[HSE06 on r²SCAN geometries] Ni_i in amorphous Si2N2O, defect charge +2, E_F at mid-gap, mean over cells (lowest-energy site in each) (remark: not checked against measurements; a learned potential made the glass; the guest binds to a flaw of the glass in some cells): formation energy with μ_Ni set to the energy of an isolated Ni atom = -0.82 eV